Calculated properties

Mg$_{2}$PBr (space group No. 187), under +4.5% shear between [1$\bar{1}$00] and [11$\bar{2}$0] by GLLB-SC → CBM effective mass 0.33 m_e
ZrAl$_{2}$SrO$_{6}$ (space group No. 121) by GGA-PBE → CBM effective mass 1.20 m_e
cubic strontium difluoride (space group No. 225) by r2SCAN+D3(BJ) → CBM effective mass 0.53 m_e
PbCs$_{2}$O$_{3}$ (space group No. 36) by TPSS → CBM effective mass 0.50 m_e